DFT results

At the r2SCAN meta-GGA level, an isolated Mn impurity in Nb3VS6 (niobium vanadium sulfide) (P6_322) (remark: it replaces V) shows a heat of solution at saturation of -0.06 eV, a change of volume of 3.4 Å³ per solute atom and a solute moment of 4.1 μB.
At the r2SCAN meta-GGA level, a dilute Al solute in TiFeP (Pnma) (remark: it replaces P) shows a heat of solution at saturation of 0.62 eV and a change of volume of 5.9 Å³ per solute atom.
At the r2SCAN meta-GGA level, an isolated Sn impurity in C54 titanium digermanide (remark: it replaces Ge) shows a heat of solution at saturation of 0.64 eV and a change of volume of 8.0 Å³ per solute atom.
At the r2SCAN meta-GGA level, a dilute Sn solute in famatinite Cu3SbS4 (I-42m) (remark: it replaces Sb) shows a heat of solution at saturation of -0.22 eV and a change of volume of -2.2 Å³ per solute atom.
According to r2SCAN meta-GGA, a dilute Pd solute in NiPt3 (P4/mmm) (remark: it replaces Pt) has a heat of solution at saturation of -0.05 eV, a change of volume of -0.5 Å³ per solute atom and a solute moment of 0.2 μB.
According to r2SCAN meta-GGA, an isolated Al impurity in WFe2P12 (tungsten iron phosphide) (Pbcn) (remark: it replaces Fe) has a heat of solution at saturation of 0.79 eV and a change of volume of 12.2 Å³ per solute atom.
At the r2SCAN meta-GGA level, an isolated S impurity in intermetallic Y3Rh (Pnma) (remark: it replaces Rh) shows a heat of solution at saturation of 0.57 eV and a change of volume of 2.0 Å³ per solute atom.
According to r2SCAN meta-GGA, a dilute Si solute in RuB2 (Pmmn) (remark: it replaces B) has a heat of solution at saturation of 2.06 eV and a change of volume of 8.0 Å³ per solute atom.
According to r2SCAN meta-GGA, a dilute B solute on Se's site in orthorhombic Cu2GeSe3 (Imm2) has a heat of solution at saturation of 1.99 eV and a change of volume of -22.8 Å³ per solute atom.
According to r2SCAN meta-GGA, a dilute Cu solute in Ni3B (Pnma) (remark: it replaces Ni) has a heat of solution at saturation of 0.18 eV and a change of volume of 0.9 Å³ per solute atom.
According to r2SCAN meta-GGA, an isolated Ti impurity in Ni3Sn-type Mn3Sn (remark: it replaces Mn) has a heat of solution at saturation of 0.07 eV, a change of volume of 1.6 Å³ per solute atom and a solute moment of 1.2 μB.
At the r2SCAN meta-GGA level, an isolated Mn impurity in HfPdSb (hafnium palladium antimonide) (Pnma) (remark: it replaces Pd) shows a heat of solution at saturation of 0.11 eV, a change of volume of -1.2 Å³ per solute atom and a solute moment of 3.1 μB.
According to r2SCAN meta-GGA, an isolated Si impurity in D023-ZrGa3 (remark: it replaces Ga) has a heat of solution at saturation of 0.48 eV and a change of volume of -2.0 Å³ per solute atom.
At the r2SCAN meta-GGA level, an isolated Al impurity in Hf2C (hafnium carbide) (Fd-3m) (remark: it replaces Hf) shows a heat of solution at saturation of 2.91 eV and a change of volume of -5.1 Å³ per solute atom.
According to r2SCAN meta-GGA, an isolated Si impurity in intermetallic Co2Al5 (P6_3/mmc) (remark: it replaces Al) has a heat of solution at saturation of 0.03 eV and a change of volume of -4.1 Å³ per solute atom.
At the r2SCAN meta-GGA level, an isolated Ir impurity in BaRu2Ge2 (barium ruthenium germanide) (Fddd) (remark: it replaces Ru) shows a heat of solution at saturation of -0.14 eV and a change of volume of -0.2 Å³ per solute atom.